{"formula": "diamond cubic elemental silicon", "case": "Os interstitial, lowest-energy structure taken separately for each charge", "measured": "Si (Fd-3m): defect level above the valence band 0.3 eV (for Os, donor, probably interstitial)", "xc": "HSE06 hybrid DFT", "(+1/0) donor level above the valence band [eV]": 0.35, "pressure coefficient of ε(+1/0) − E_V [meV/GPa]": -4, "linear pressure coefficient of E_CBM − ε(+1/0) [meV/GPa]": -14}